DFT results

Task: estimate the DFT-LDA result for MgZrHg (P4/nmm).
Answer: ΔE_f -0.26 eV atom⁻¹

Task: estimate the HSEsol result for Mo5Ge3 (I4/mcm).
Answer: calculated E_g 0.00 eV
In the lab, it shows a band gap of 0 eV (metallic, no gap).

Task: estimate the r2SCAN+D3(BJ) result for PtSn4 (Ccce) (+1.5% shear strain between [010] and [001]).
Answer: DOS within ~0.2 eV of E_F 0.276 states/eV per atom, elastic strain energy 0.496 meV per atom and shear stress 0.407 GPa

Task: estimate the GGA-PBEsol result for MgZn₃Se₄ (P4̄3m).
Answer: directionally averaged hole effective mass (harmonic mean) 0.276 m₀, shear modulus (VRH average) 23.77 GPa, isotropic Young's modulus in the Voigt–Reuss–Hill (VRH) scheme 62.98 GPa, second-order elastic constant C11 79.66 GPa and second-order elastic constant C12 50.05 GPa

Task: estimate the GGA-PBEsol result for Ti2VPtN (P4/mmm) (-0.5% biaxial strain in the (110) plane).
Answer: mean atomic volume 12.8 Å3/atom

Q: What does r²SCAN give for RbCN (R3m)?
A: The ΔE_f is -0.41 eV atom⁻¹.
Experimentally, RbCN (Fm-3m) has a formation enthalpy of -117 kJ/mol (298.15 K).

Q: What does MACE-MPA-0 (machine-learned potential) give for HoAs2O4I (P4/mmm) (remark: without LO-TO splitting)?
A: The highest optical phonon frequency at Γ is 467 1/cm.

Q: What does HSE give for LuHfZr₂N₄ (P2/m) (remark: without LO-TO splitting)?
A: The highest optical phonon frequency at Γ is 570 1/cm.

Q: What does optB88-vdW give for AgAuS (P1) (P1 order with 62% unlike pairs)?
A: The directionally averaged hole effective mass (harmonic mean) is 0.381 m₀.

Q: What does MACE-MPA-0 (machine-learned potential) give for Mg₄SSe₃ (Pmm2)?
A: The shear modulus (VRH average) is 18.30 GPa, the isotropic Young's modulus in the Voigt–Reuss–Hill (VRH) scheme is 48.95 GPa, the Voigt-Reuss-Hill Poisson ratio ν_VRH is 0.338, the polycrystalline P-wave velocity is 5.070 km s⁻¹, the transverse elastic wave velocity in the polycrystal is 2.511 km s⁻¹ and the Θ_D (elastic) is 282.6 K.

Q: What does HSE give for CsKI2O6 (Pm)?
A: The calculated E_g is 4.21 eV.

Q: What does rVV10 give for C₅H₇N₁₁O₆ (P1̄) (2 GPa) (remark: doubtful)?
A: The directionally averaged hole effective mass (harmonic mean) is 8.561 m₀.

Task: estimate the PET-OMat-S (machine-learned potential) result for BaBiCuTe₂Se (Cmc2₁).
Answer: bulk modulus B_0 34 GPa

Q: What does r²SCAN give for Sn₃Si₆C (Imm2) (+1% biaxial (001) strain at constant perpendicular cell length) (remark: doubtful: the k-mesh, or the interpolation on it, may be too coarse)?
A: The DOS within ~0.2 eV of E_F is 0.129 states/eV per atom.

Task: estimate the PET-OMat-S (machine-learned potential) result for WMo₂Pt₂ (I4mm).
Answer: second-order elastic constant C44 90.77 GPa, Voigt-Reuss-Hill Poisson ratio ν_VRH 0.353, polycrystalline P-wave velocity 4.799 km s⁻¹, transverse elastic wave velocity in the polycrystal 2.287 km s⁻¹ and Θ_D (elastic) 305.2 K

Task: estimate the M06 result for CdHg₂Zn₂S₅ (R3m) (8 GPa).
Answer: calculated minimum direct band gap 2.263 eV